{"compound": "CsMg5H11", "space_group": "P-421m", "method": "HSE06 hybrid DFT", "calculated band gap [eV]": 3.71}
{"compound": "KCrO3F", "space_group": "P1", "method": "DD-r²SCANH", "excess of the least direct gap over the band gap by DD-r2SCANH [eV]": 0.00}
{"compound": "SrLaZnTaO6", "space_group": "#4", "system": "(011)-oriented surface", "method": "r2SCAN meta-GGA", "remark": "may be polar", "surface energy [J/m2]": 1.67}
{"compound": "ScTa2WC4", "space_group": "#123", "system": "(001)-oriented surface", "method": "RPBE", "adsorption energy of H by RPBE [eV]": -0.02, "adsorption energy of N by RPBE [eV]": -0.22, "adsorption energy of H less that of N by RPBE [eV]": 0.20}
{"compound": "MgRh2Sn2", "space_group": "#164", "method": "r2SCAN meta-GGA", "shear modulus [GPa]": 54, "Young's modulus [GPa]": 142}
{"compound": "Cu2MgZrO4", "space_group": "Pbcm", "system": "(110) surface", "method": "r2SCAN meta-GGA", "surface energy [J/m2]": 0.83}
{"compound": "RhPd3Si2", "space_group": "#26", "method": "r2SCAN meta-GGA", "volume [Å³/atom]": 14.0}
{"compound": "Li2AgI3", "space_group": "#12", "method": "r²SCAN+rVV10", "volume [Å³/atom]": 27.2}
{"compound": "fcc Hf", "method": "r2SCAN meta-GGA", "shear modulus [GPa]": 49, "Young's modulus [GPa]": 128, "lab value": "Hf (P63/mmc): shear modulus = 56 GPa (293 K); Hf (hexagonal, P63/mmc): Young's modulus = 138 GPa (298 K)"}
{"compound": "CsSc2ZrTe2", "space_group": "P4/mmm", "method": "r2SCAN meta-GGA", "formation energy [eV/atom]": -0.98}
{"compound": "CsLa3SnTe3", "space_group": "P2/m", "method": "r²SCAN+rVV10", "shear modulus [GPa]": 20, "Young's modulus [GPa]": 51}
{"compound": "Zr3Au4Sn4", "space_group": "#121", "method": "r2SCAN meta-GGA", "density [g/cm³]": 9.54, "energy above competing phases [meV/atom]": -48, "cohesive energy [eV/atom]": 4.46}
{"compound": "ZnBeAlPN4", "space_group": "P21/c", "method": "r2SCAN meta-GGA", "net magnetic moment [μB/atom]": 0.00}
{"compound": "SrZr4SbN2", "space_group": "Cmcm", "method": "r2SCAN meta-GGA", "volume [Å³/atom]": 20.1}
{"compound": "InAl2P3", "space_group": "#36", "method": "r²SCAN+rVV10", "density [g/cm³]": 3.31, "energy above competing phases [meV/atom]": 3, "cohesive energy [eV/atom]": 4.07}
{"compound": "AlRhO3", "space_group": "#194", "method": "r2SCAN meta-GGA", "density [g/cm³]": 6.04, "energy above competing phases [meV/atom]": -18, "cohesive energy [eV/atom]": 5.63}
{"compound": "BiSc2SbO8", "space_group": "#8", "method": "r²SCAN+rVV10", "shear modulus [GPa]": 84, "Young's modulus [GPa]": 219}
{"compound": "Li3SbTe3", "space_group": "#33", "system": "(210)-oriented surface", "method": "band alignment in G0W0 (on r²SCAN's bands)", "remark": "a learned potential puts a cut that couldn't be used 0.07 J/m² lower", "ionisation energy by G0W0 [eV]": 6.03, "electron affinity by G0W0 at the most stable face [eV]": 3.47}
{"compound": "ordered Ge0.5Si0.5O2", "space_group": "#152", "method": "r²SCAN+rVV10", "hole self-trapping energy [eV]": 0.79, "depth of the self-trapped hole's level [eV]": 2.06}
{"compound": "Bi2Se3", "space_group": "#11", "method": "r²SCAN+rVV10", "net magnetic moment [μB/atom]": 0.00}
{"compound": "alpha-Zn2V2O7", "method": "r2SCAN meta-GGA", "density [g/cm³]": 3.95, "energy above competing phases [meV/atom]": -20, "cohesive energy [eV/atom]": 5.17}
{"compound": "Ta2PdTe4", "space_group": "#164", "method": "r²SCAN+rVV10", "volume [Å³/atom]": 24.3}
{"compound": "AgMnAsO4", "space_group": "#62", "method": "r²SCAN+U+rVV10", "density [g/cm³]": 5.76, "energy above competing phases [meV/atom]": 24}
{"compound": "BaSrMg2Ta2N6", "space_group": "Pmmn", "method": "r2SCAN meta-GGA", "formation energy [eV/atom]": -1.30}
{"compound": "Mg2RhAgSb2", "space_group": "#122", "system": "(110)-oriented surface", "method": "the study of adsorption in HSE06+D4 (starting from r²SCAN+rVV10's structures)", "adsorption energy of H by HSE06+D4 [eV]": -0.46}
{"compound": "ordered Li2Hg0.5Cd0.5SnS4", "space_group": "#1", "system": "(001)-oriented surface", "method": "HSE06, as a correction to r²SCAN+rVV10", "ionisation energy by HSE06 at the most stable face [eV]": 7.14, "electron affinity by HSE06 [eV]": 4.20}
{"compound": "Re2P", "space_group": "#62", "system": "(013)-oriented surface", "method": "r2SCAN meta-GGA", "surface energy [J/m2]": 2.52}
{"compound": "AgSbTe2", "space_group": "P4/mmm", "system": "(110) surface", "method": "r²SCAN+rVV10", "work function [eV]": 4.55}
{"compound": "Pt7IrO15F", "space_group": "#145", "system": "(0001)-oriented surface", "method": "r2SCAN meta-GGA", "surface energy [J/m2]": 1.39}
{"compound": "BaPa2O6", "space_group": "P-31m", "method": "r2SCAN meta-GGA", "density [g/cm³]": 6.89, "energy above competing phases [meV/atom]": 91, "cohesive energy [eV/atom]": 7.24}
{"compound": "NaGaGeO4", "space_group": "#33", "method": "r2SCAN meta-GGA", "bulk modulus [GPa]": 49}
{"compound": "D024 HfPt3", "space_group": "#194", "system": "(0001)-oriented surface, slab: large", "method": "the study of adsorption in BEEF-vdW (on RPBE's structures)", "spread of the adsorption energy of H over BEEF-vdW's ensemble [eV]": 0.12, "spread of the adsorption energy of CO over BEEF-vdW's ensemble [eV]": 0.28, "spread of the adsorption energy of H less that of CO over BEEF-vdW's ensemble [eV]": 0.18}